1. quartz (SiO<sub>2</sub>) [No. 154], aluminum–zirconium defect pair (Al<sub>Si</sub>–Zr<sub>Si</sub>): PBE0 binding energy of the complex (> 0 is attractive) for Al<sub>Si</sub><sup>0</sup> + Zr<sub>Si</sub><sup>0</sup> -> (Al<sub>Si</sub>-Zr<sub>Si</sub>)<sup>0</sup> 0.16 eV, binding energy of the complex (> 0 is attractive) for Al<sub>Si</sub><sup>-</sup> + Zr<sub>Si</sub><sup>0</sup> -> (Al<sub>Si</sub>-Zr<sub>Si</sub>)<sup>-</sup> -0.14 eV